Compound & Space group & System & Theory & Remark & Result \\
\hline
thiophene adsorbed on dried amorphous SiO2, with strained, exposed Si and 1.4 free OH per nm² & - & adsorbed without dissociation, 0.69/nm² & r²SCAN+rVV10 & one small patch, and a learned potential made the glass; the surface is metastable, as it has a lower form & net QTAIM charge of the adsorbate 0.05 e; adsorbate-induced shift of the vacuum level -0.14 eV \\
TiSi2 & Fddd & F trapped at a vacancy of Si, F next to 2 Ti and 1 Si, including the vacancy's formation, F taken from F2 gas, removed Si referred to the pure element & r2SCAN & not checked against measurements & solution energy E$_{sol}$ excluding zero-point energy -0.73 eV; heat of solution with zero-point correction -0.72 eV \\